DFT results

RPBE//rev-vdW-DF2 run on reaction step from N(CH3)2* and H2O* to HN(CH3)2* and OH* on the Mo(110) facet finished: activation barrier from the separately adsorbed reactants = 0.36 eV